First-principles data

wurtzite gallium(III) nitride [No. 186], F-for-N substitution paired with an In-for-Ga substitution, Q = +1, S = 1/2, point group ~Cs; PBEsol on HSE06 geometries (remark: this charge is never the stable one); total net spin on fluorine atoms: 0.13 electrons; total net spin on gallium atoms: 0.18 electrons; total net spin on indium atoms: 0.27 electrons; total net spin on nitrogen atoms: 0.42 electrons